When a Cl_O center in BiScBa2O6 (R-3, No. 148) (on 1 of 18 sublattice sites) is calculated with HSE06 (remark: doubtful: it includes the strain energy of another functional's geometry), the substitution energy is 2.01 eV.